Computed values

* Ba$_3$SrSi$_8$O$_8$N$_8$ (#1): r²SCAN shifted to the HSE06 gap refractive index at 589 nm (at 6° from c) 1.82, refractive index at 589 nm (nearly perpendicular to the ac plane) 1.85, refractive index at 589 nm (nearly perpendicular to the bc plane) 1.86
* Li$_8$Bi$_2$PdO$_{10}$ (lithium bismuth palladium oxide) (#12): r²SCAN field gradient Vzz (Bi) 26.2 ×10²¹ V/m², field gradient's asymmetry (Bi) 0.09, quadrupole coupling size (Bi) 267 MHz, highest NQR line (Bi) 44.5 MHz
* Zn$_4$MnS$_5$ (zinc manganese sulfide) (#156): r²SCAN mean Bader basin volume (Zn) 13.2 Å³, mean Bader basin volume (Mn) 13.7 Å³, mean Bader basin volume (S) 26.6 Å³
* ZrNbCo (Fddd): r²SCAN unscreened plasma energy of free electrons 2.79 eV, least unscreened plasma energy over polarisations 2.45 eV, lowest plasmon 10.23 eV, plasmonic quality −ε1/ε2 at 633 nm 0.15, sunlight absorbed by an opaque piece 35 %, daylight through a 10 nm film 17 %
* LaMoN$_3$ (lanthanum molybdenum nitride) (#15): r²SCAN electrons per atom (filled shells, N 2p) 3.9, band centre from the valence band top (filled shells, N 2p) -1.93 eV
* SrCa$_4$P$_8$ (strontium calcium phosphide) (#12): r²SCAN+SOC valence spin splitting 0.00 meV, valence spin splitting coefficient α 0.00 eV Å, conduction spin splitting 0.00 meV, conduction spin splitting coefficient α 0.00 eV Å
* Ag$_3$AuSe$_2$ (silver gold selenide) (#155): r²SCAN elastic constant (C11) 64.7 GPa, elastic constant (C12) 50.8 GPa, elastic constant (C13) 48.2 GPa, elastic constant (C33) 155 GPa, elastic constant (C44) 4.9 GPa, elastic constant (C14) -1.5 GPa
* Sr-Zr-Pt compound SrZr$_2$Pt$_2$ (#139): r²SCAN interband ε2 (0.5 eV) 36, interband ε2 (0.75 eV) 40, interband ε2 (1 eV) 27, interband ε2 (1.25 eV) 19, interband ε2 (1.5 eV) 17, interband ε2 (2 eV) 13
* AgIn(SO4)2 (R-3): r²SCAN bulk modulus 45 GPa
* TlCu$_2$OsCl$_8$ (thallium copper osmium chloride) (#2): r²SCAN+U+rVV10 sizes of spin moments (with spin-orbit coupling, Cu) 0.24 μB, sizes of spin moments (with spin-orbit coupling, Os) 1.15 μB
* La2YP3 (I4/mmm): r²SCAN+rVV10 colour CIELAB (L*) 63, colour CIELAB (a*) 3, colour CIELAB (b*) -1, colour CIELAB (C*) 3
* Na$_4$In$_3$NpS$_8$ (sodium indium neptunium sulfide) (#166): r²SCAN energy above hull 35 meV/atom, cohesive energy 3.74 eV/atom, density 4.41 g/cm³, formation energy with spin-orbit coupling -1.249 eV/atom
* tetragonal thulium pyrogermanate: r²SCAN electron effective mass 0.44 m_e
* K$_2$Sr$_2$NpO$_6$ (potassium strontium neptunium oxide) (#12): r²SCAN+U magnetic moment 0.09 μB/atom
* C$_{13}$H$_{10}$Cl$_2$N$_2$PtS (#2): r²SCAN+rVV10 formation energy -0.01 eV/atom
* Tl2In3At5 (C2/m): r²SCAN+rVV10 nearest neighbours (In–At) 3.48 Å, nearest neighbours (Tl–At) 3.52 Å